Simulation summary

SnCoGe (F-43m) / r2SCAN / mean Bader basin volume (Co): 13.7 Å³ / mean Bader basin volume (Sn): 19.3 Å³ / mean Bader basin volume (Ge): 18.2 Å³
Zr2NiSi (P21/m) / r2SCAN / absorption of a small sphere in water (400 to 700 nm): 18 μm²/μm³ / absorption of a small sphere in water (700 to 1350 nm): 6.3 μm²/μm³
Ca4TeSe3 (P2/c) / r2SCAN+rVV10 / mean Bader charge (Ca): 1.49 e / mean Bader charge (Te): -1.45 e / mean Bader charge (Se): -1.51 e
RbInP2Se6 (P-1) / r2SCAN+rVV10 / electrons per atom (filled shells, Rb 4p): 6.0 / band centre from the valence band top (filled shells, Rb 4p): -10.47 eV / electrons per atom (filled shells, In 5s): 1.0 / band centre from the valence band top (filled shells, In 5s): -5.92 eV / electrons per atom (filled shells, In 5p): 1.6 / electrons per atom (filled shells, P 3p): 3.0
Cs4TlPu3O12 (C2/m) / r2SCAN / hole mass (at 8° from [101]): 3.6 m_e / hole mass (at 2° from [10−1]): 7.1 m_e / hole mass (along b): 11 m_e
Sr2BaTe3 (Immm) / r2SCAN+rVV10 shifted to the HSE06 gap / refractive index at long wavelengths: 2.33 / electronic permittivity: 5.42 / refractive index at 589 nm: 2.51 / birefringence at long wavelengths: 0.003 / birefringence at 589 nm: 0.006 / onset of direct absorption at 1 per μm: 2.92 eV
Pd6Sr2SiB (R-3m) / r2SCAN / mean Bader basin volume (Sr): 17.8 Å³ / mean Bader basin volume (Pd): 20.5 Å³ / mean Bader basin volume (Si): 15.1 Å³ / mean Bader basin volume (B): 7.1 Å³
AlZn2Pt2PdTi3 (Amm2) / r2SCAN / resistivity times mean free path along worst axis: 52.2 ×10⁻¹⁶ Ω m² / spin polarisation of current: 10 %
ZnMg2SrF8 (Cmmm) / r2SCAN with spin–orbit coupling / r2SCAN gap with the coupling: 6.28 eV
BaAgSF (P4/nmm) / r2SCAN / field gradient Vzz (Ag): -0.173 ×10²¹ V/m² / field gradient's asymmetry (Ag): 0.00 / field gradient Vzz (Ba): 1.79 ×10²¹ V/m² / field gradient's asymmetry (Ba): 0.00 / quadrupole coupling size (Ba): 10.2 MHz / highest NQR line (Ba): 5.12 MHz
Sn2CaSrS4 (P2/m) / r2SCAN+rVV10 / gap slope with pressure: -24.4 meV/GPa / theoretical gap slope with log volume: 1.45 eV / theoretical least direct gap slope with log volume: 1.45 eV / hydrostatic bulk modulus: 59.5 GPa
GdFrS4 (P4/nbm) / r2SCAN+rVV10 / volume: 26.2 Å³ per atom
Al3ZnMg3Ge2 (P-62m) / r2SCAN / wavelength (dip in reflectance): 610 nm / reflectance (dip in reflectance): 59 %
Pb2Zn2K3Rb (Pm) / r2SCAN with spin–orbit coupling / valence spin splitting: 11 meV / conduction spin splitting: 11 meV
SnSe2 (stannic selenide) (R-3m) / HSE06 / theoretical band gap: 0.96 eV; vs experimental value: SnSe2 (CdI2 type, P-3m1): band gap = 1.03 eV (single crystal, 77 K, indirect, forbidden transitions, phonon energy ignored, optical absorption edge)
Na3TlTe2O6 (P-3) / r2SCAN / mean Bader basin volume (Na): 8.8 Å³ / mean Bader basin volume (Tl): 27.6 Å³ / mean Bader basin volume (Te): 22.1 Å³ / mean Bader basin volume (O): 18.2 Å³
Sn3Ir2MgCa2 (Cm) / r2SCAN / resistivity times mean free path along worst axis: 29.3 ×10⁻¹⁶ Ω m²
RhScCa3O6 (R-3c) / r2SCAN / quadrupole coupling size (Sc): 28.1 MHz / highest NQR line (Sc): 6.02 MHz / field gradient Vzz (Rh): 3.28 ×10²¹ V/m² / field gradient's asymmetry (Rh): 0.00 / field gradient Vzz (O): 7.08 ×10²¹ V/m² / field gradient's asymmetry (O): 0.18
Bi2CsCl7 (Cmmm) / r2SCAN+rVV10 shifted to the HSE06 gap / refractive index at long wavelengths: 2.09 / electronic permittivity: 4.37 / refractive index at 589 nm: 2.23 / birefringence at long wavelengths: 0.097 / birefringence at 589 nm: 0.203 / Abbe number: 8.5
Ba4RhI5 (C2/m) / r2SCAN+rVV10 / mean Bader charge (Ba): 1.35 e / mean Bader charge (Rh): -1.64 e / mean Bader charge (I): -0.75 e
RuTlCl6 (R-3m) / r2SCAN+rVV10 / electron effective mass: 7.80 electron masses
NpTl3Br6 (P21/c) / r2SCAN+U / other spins edge below the valence band top: 1.08 eV / other spins edge above the conduction band bottom: 0.23 eV
InAu4GeSb2 (Fmmm) / r2SCAN / absorption of a small sphere in water (400 to 700 nm): 7.1 μm²/μm³ / absorption of a small sphere in water (700 to 1350 nm): 2.0 μm²/μm³
LaScRh2Ga2 (P-3m1) / r2SCAN / reflectance (450 nm): 46 % / reflectance (550 nm): 50 % / reflectance (633 nm): 56 % / reflectance (650 nm): 56 %
Cu4Au4Sn (I4/m) / r2SCAN / volume: 15.8 Å³ per atom
PdRhNb2 (P4/mmm) / r2SCAN / resistivity times mean free path along worst axis: 7.23 ×10⁻¹⁶ Ω m²
GaCu4La2Si3 (P-4m2) / r2SCAN / nearest neighbours (Cu–Si): 2.42 Å / nearest neighbours (Cu–Ga): 2.46 Å / nearest neighbours (La–Si): 3.17 Å
Co2La8N (C2/m) / r2SCAN / quadrupole coupling size (N): 0.371 MHz / highest NQR line (N): 0.289 MHz
FeBi2F8 (C2/m) / r2SCAN+U / hole mass (along b): 13 m_e
InIr2Y6 (Immm) / r2SCAN / permittivity at 633 nm (ε1): -0.28 / permittivity at 633 nm (ε2): 19
Na2InPuBr6 (R3) / r2SCAN+U / field gradient Vzz (In): 1.71 ×10²¹ V/m² / field gradient's asymmetry (In): 0.17 / quadrupole coupling size (In): 31.9 MHz / highest NQR line (In): 5.30 MHz
Ce2Cu5Zn2 (R-3m) / r2SCAN / states at the Fermi level: 0.76 per eV per atom